DFT results

According to HSE06, Al-site Si near the a-Al2O3/a-SiO2 interface (d = 4.9 Å from interface 2 into a-Al2O3, local coordination 5 × O) (remark: one site in one model; a metastable level; the glass itself may hold the carrier; includes a wider rearrangement of the stack; this method missed its lab check) has a (+1/0) charge transition level above the a-SiO2 VBM of 5.67 eV and a trap depth below the conduction band of amorphous SiO2, +1/0 transition of 1.80 eV.

At the HSE06 level, a silicon vacancy close to the Si(111)/SiO2 interface (site with 4 bonded Si neighbours, 8.0 Å into Si from interface 1) (remark: one site in one model; one charge is only metastable; this method missed its lab check) shows a (+1/0) charge transition level above the a-SiO2 VBM of 3.49 eV and a trap depth below the conduction band of amorphous SiO2, +1/0 transition of 3.98 eV.

At the HSE06 level, C interstitial near the interface of SiO2 on the (0001) and (000-1) faces of 4H-SiC, model 3 (d = 0.6 Å into a-SiO2 from interface 2, 4H-SiC C face (000-1) against SiO2, charge +2 bonded to 1 C + 1 O, charge -2 bonded to 1 C + 1 H + 1 O + 1 Si) (remark: one site in one model; a metastable level; includes a wider rearrangement of the stack; this method missed its lab check) shows a (+1/0) charge transition level above the a-SiO2 VBM of 2.94 eV and a trap depth below the conduction band of amorphous SiO2, +1/0 transition of 4.53 eV.